First-principles data

fluorine interstitial (F_i) in a-In-Ga-Zn-O with In:Ga:Zn = 2:3:1 (site where it relaxes to a fluoride ion in charge state -1, d(F–Ga) = 2.06, 2.27 Å, d(F–In) = 2.16 Å, EF = E_CBM, μ_F = ½E(F2)) was studied in r²SCAN (remark: a learned potential made the glass; not checked against measurements; one site in one model), where its formation energy (charge -1) equals -3.47 eV.
The reaction Ga* + 3 HCl(g) + CO(g) → Ga vacancy holding 3 H + GaCl3(CO)(g) at a top Ga atom (originally bonded to 3 O) on clean β-Ga2O3(010) surface (lateral cell area of 1.37 nm²) was studied in r2SCAN+rVV10 (remark: not checked against measurements; the surface is metastable, as it has a lower form), where its overall reaction energy per atom removed equals -4.33 eV.
Within rev-vdW-DF2 on r2SCAN+rVV10 geometries, the reaction Si-H + H2S → Si-SH + H2 of one molecule with one Si-H bond in a-SiN:H ([H] = 20 at.%, cell composition Si44N62H26) (H bound to 1 Si is displaced from Si with 2 H and 2 N ligands, at a single representative 1.48 Å bond) (remark: the same calculation in r2SCAN+rVV10 missed its lab check on reaction energies; the glass is a bond-switching model) is found to have a reaction energy (from the free gas and the empty glass, with the by-product removed to the gas, negative if favourable) of 0.16 eV.
t-phase Hf0.5Zr0.5O2 (P42/nmc) doped with 12.5% Al (cation-site basis) and 6.25% F (anion-site basis) (cell and ions relaxed to zero stress, single Hf14Zr14Al4O60F4 SQS cell) was studied in HSE06 on r2SCAN+rVV10 geometries (remark: not checked against measurements; the tetragonal cell is distorted, and is tetragonal only on average), where its calculated band gap (counting any defect levels) equals 5.74 eV.
Within PBEsol on HSE06 geometries, a zinc dopant on a silicon site (Zn_Si) in β-Si3N4 (charge 0, spin 1, about Cs symmetry, nucleus: N with 3 Si at 1.73 to 1.76 Å, 2.84 Å from the atom with the most spin, mean of 2 alike) is found to have an isotropic ¹⁴N hyperfine coupling a of 1.87 MHz, an axial ¹⁴N hyperfine coupling b (A∥ = a + 2b) of 2.51 MHz, a quadrupole coupling eQVzz/h of ¹⁴N of -1.36 MHz and a net spin on the atom (in its Voronoi cell) of 0.094 electrons.
the gas-phase reaction SnCl2(OH)2 → SnCl2(OH) + OH was studied in ωB97M(2)//PBE0-D3(BJ) (remark: not checked against measurements), where its bond dissociation enthalpy at 298 K equals 367.3 kJ/mol.
Within PBE0-D3(BJ)//ωB97X-D3(BJ), the gas-phase ligand-exchange reaction Nb(CH3O)5 + SiH2Cl2 → Nb(CH3O)4Cl + SiH2ClOCH3 (remark: not checked against measurements) is found to have a reaction enthalpy at 298 K of -50.3 kJ/mol.
Within ωB97X-D3(BJ), gaseous Si(NHtBu) (name: (tert-butylamido)silicon) is found to have a zero-point energy of 3.790 eV.
Within HSE06, amorphous gallium zinc oxide (Ga:Zn = 1:2 in atomic ratio) with interstitial oxygen (at a site where it rests at charge 0 as a peroxide ion, with O bonded to Zn at 1.97 Å, Zn at 2.04 Å, Zn at 2.20 Å, and O bonded to Zn at 2.01 Å, Ga at 2.20 Å, Zn at 2.50 Å, Fermi level at the conduction band minimum, against ½O2) (remark: a learned potential made the glass; not checked against measurements, and a related check on crystals missed; a single hole may be bound too weakly; one site in one model) is found to have a formation energy (charge -1) of -0.20 eV.
[MnF5]2− in water (square pyramidal, quintet) was studied in B3LYP-D4/C-PCM with no outer waters, where its highest harmonic wavenumber equals 524 cm-1.
Within r2SCAN+rVV10, the reaction Cl* + H* → HCl(g) (recombinative desorption) at the two atoms of one dimer (Si-Cl and Si-H) on otherwise clean 2×1-reconstructed Si(001) with one C atom at the closest like top site that shares no bond with the site (2.36 nm² slab cell) (remark: this method missed its lab check on barriers; no saddle was found) is found to have an activation barrier of 2.94 eV.
Within r2SCAN+rVV10, the reaction [C4H10O3P]* + Mo(CO)6 → [C4H10O3P]Mo(CO)5* + CO at a full inhibitor layer of butylphosphonic acid (bound by BuPO3H2 + OH* → PC4H10O3* + H2O; 5.4 per nm²) on amorphous Al2O3 with 7.2 OH per nm² (1.11 nm² cell) (remark: not checked against measurements; one patch of a glass that a learned potential made; the reference layer relaxed to a lower form; the slab has a lower form) is found to have a reaction energy (from the separated reactants to the separated products) of 1.42 eV.
interstitially incorporated Ni in amorphous Al2O3 (net charge +1, mean of per-cell minimum-energy sites) was studied in r²SCAN (remark: this method missed its lab check; a learned potential made the glass), where its distance from Ni to its nearest atom equals 1.94 Å.
Within rev-vdW-DF2//r2SCAN+rVV10, the reaction GeH4(g) → GeH3* + H* (dissociative adsorption) at the two atoms of one dimer (bare Ge and bare Ge) on otherwise hydrogen-terminated Si(001) 2x1 surface (2.36 nm² slab cell) (remark: r2SCAN+rVV10 missed its lab check on barriers) is found to have an activation barrier (from the adsorbed state) of 0.61 eV, a transition-state energy (relative to the separated reactants) of 0.31 eV, a reverse barrier of 1.95 eV and an overall barrier (largest rise from any state to a later one) of 0.61 eV.
[FeF(OH)(H2O)4]⁺(aq) (octahedral, spin multiplicity 6) was studied in B3LYP-D4/C-PCM with 12 explicit outer waters, where its mean bond length from Fe to F equals 1.902 Å, its mean bond length from Fe to hydroxide equals 1.908 Å, its mean bond length from Fe to water equals 2.116 Å, its number of hydrogen bonds donated to the outer waters equals 9 and its number of hydrogen bonds accepted from the outer waters equals 3.
Within PBE0-D3(BJ), the gas-phase reaction TiEt(OMe)3 → TiH(OMe)3 + C2H4 is found to have a magnitude of the transition state's imaginary frequency of 274 cm-1, a C-H distance in the transition state (breaking bond) of 1.806 Å, a Ti-C distance in the transition state (breaking bond) of 2.447 Å and a Ti-H distance in the transition state (forming bond) of 1.731 Å.